First-principles data

We ran derived from a switching path (energies and Berry phases in r2SCAN+rVV10) on K2NbOBr5 (space group No. 44) and found that its intrinsic coercive field relative to the depolarization field P/ε_0 is 5.63 % and its ratio of the polar well depth to the switching barrier is 100 %. When Li2ZrTeO6 (space group R3) is calculated with derived from a switching path (energies and Berry phases in r2SCAN), the intrinsic coercive field relative to the depolarization field P/ε_0 is 2.34 % and the ratio of the polar well depth to the switching barrier is 48 %.